Within r2SCAN+rVV10, a 3-atom Ti cluster on bare θ-TaN(0001), ending in Ta (lowest form found, unreacted with the surface) (remark: this method missed its lab check; the program warned about an electronic state; the slab's magnetism may be an artefact) is found to have an energy gain per atom on clustering of isolated adatoms (positive if clustering is favourable) of -0.09 eV, a reaction energy for cluster(N) → cluster(N−1) + isolated adatom, all adsorbed of 0.28 eV, an E_f/atom, referenced to the bulk metal of -0.27 eV and a cohesive energy per atom of the adsorbed cluster, including its bonding to the surface, vs. free atoms (positive = bound) of 5.14 eV.
A B atom (bonded to 3 C, and to O of the surface) of intact adsorbed BMe3 on hydroxylated α-Al2O3(0001), with 15.3 bridging OH per nm² (coverage 0.73 per nm²) was studied in HSE06 ΔSCF on r2SCAN+rVV10 geometries (remark: its lab check passed, but had no case like this), where its B 1s XPS peak position on a binding-energy scale zeroed at the adsorbate-free surface's vacuum level and calibrated with one measured line equals 193.34 eV.
the reaction RhH(PF3)4(g) → RhH(PF3)3(g) + PF3(g) was studied in ωB97M-V//ωB97X-D3(BJ) (remark: not checked against measurements), where its bond cleavage energy at 0 K equals 1.29 eV.
Within HSE06 ΔSCF on r2SCAN+rVV10 geometries, a Hf atom (in C2H7HfO3Zn; bonded to 3 O, and to 2 O of the surface) of the adsorbed product of the step Hf-O-H* + ZnEt2 → Hf-O-ZnEt* + C2H6 (earlier: HfCl4 binds at O-H and loses Cl as HCl, then H2O replaces the grafted group's Cl with OH, releasing HCl (three times)) on α-cristobalite SiO2(101) surface with 4.9 single silanol groups per nm² (coverage = 0.61/nm2) (remark: not checked against measurements; the product may have lower forms; less sure for a transition metal in a compound) is found to have a ΔBE(Hf 4f7/2) vs. gas-phase HfCl4 (reference Hf bonded to 4 Cl) of -1.65 eV.
Within r2SCAN, an O atom (bonded to 1 In, 1 Ga and 2 Zn; 3.07 Å from the defect) at interstitial H (charge -1; as H on metal; nearest metals Zn at 1.6 Å, Zn at 1.7 Å, In at 2.6 Å, Ga at 2.9 Å and Zn at 3.2 Å) in amorphous InGaZnO_x (In/Ga/Zn molar ratio 2/1/1) (remark: not checked against measurements; a learned potential made the glass; usually not the lowest form at this charge; includes a lasting rearrangement of the glass; without the cell's charged background, about 0.2 eV higher per unit of positive charge; with the core hole its sign may differ) is found to have a ΔEB(O 1s, initial state) with respect to the pristine-film O average of -0.02 eV and an O 1s binding energy shift in the initial-state approximation, relative to the same atom without the defect of 0.32 eV.
the reaction CH4* → CH3* + H* on Ir(211) was studied in RPBE//rev-vdW-DF2, where its transition-state level on the energy profile, with the gas-phase reactant as zero equals 0.48 eV.
Within B3LYP-D4/C-PCM, the aqueous cleavage of the Sn-O bond of Sn(OH)3-OSn(OH)3 (a cluster model of SnO2) by HF (1 further explicit water, etchant at 1 mol/L, a path on which the metal first binds the new group) (remark: this method missed its lab check; the metal has fewer neighbors than in many solids, so may react far more easily than its film; the metal may hold too few waters; ωB97M-V's barriers on metals are below measured ones; forms with a further bridge, which can be much lower, were left out) is found to have a free energy rise between the two structures that determine the ωB97M-V barrier (25 °C) of 48.3 kJ mol⁻¹.
an O vacancy in amorphous InGaZnO4 of low density (5.53 g/cm³) (mean over O sites bonded to 1 In + 1 Ga + 1 Zn) was studied in r2SCAN (remark: a learned potential made the glass; not checked against measurements), where its energy relative to the mean O site, charge state +2 equals 0.04 eV.
Within HSE06 on r2SCAN+rVV10 geometries, cubic zinc-blende ZnO with 50% of the cations substituted by Be (zero pressure, one Zn24Be24O48 SQS) (remark: not checked against measurements) is found to have a valence band top measured from that of the wurtzite phase, using anion alignment of -0.01 eV and a lowest unoccupied level relative to that of the wurtzite phase, aligned at the anions of -0.11 eV.
Within HSE06, N on O's site in monoclinic HfO2 in P21/c (charge +2, spin 1/2, on the O site with 3 Hf at a mean 2.08 Å, about C1 symmetry, nucleus: O with 3 Hf at 2.06 to 2.15 Å, 2.6 Å from the atom with the most spin) is found to have an isotropic hyperfine parameter a for ¹⁷O of -6.00 MHz, a ¹⁷O dipolar hyperfine coupling T (A∥ = a_iso + 2T) of -5.47 MHz, a net unpaired spin inside the atomic Voronoi polyhedron of 0.033 electrons, a s-projected spin magnetization within the atom's PAW sphere of 0.001 electrons and a PAW-sphere p spin population of the atom of 0.026 electrons.
InGaZnO4 (R3m) with Lu on 6.25% of the Zn sites (7.7×10²⁰ cm⁻³) (crystal with Ga and Zn in separate layers, periodic array of neutral dopants, at the undoped r2SCAN lattice, no spin-orbit coupling) was studied in LAK on r2SCAN geometries (remark: not checked against measurements), where its electron–dopant scattering potential (rms matrix element × cell volume) for states 0.60 Å⁻¹ apart and 1.09 eV from the band edge equals 8 eV Å³.
SiFI* → SiI* + F* on the Si-terminated TaSi2(10-12) surface was studied in rev-vdW-DF2 (remark: the surface itself rearranges), where its F–Si distance in the transition state, breaking bond equals 2.18 Å, its imaginary frequency of the transition state (magnitude, rigid slab) equals 146 cm-1, its Q_ads^TS (Bader, net) equals -0.73 e and its zero-point vibrational energy correction to the forward reaction barrier equals -0.02 eV.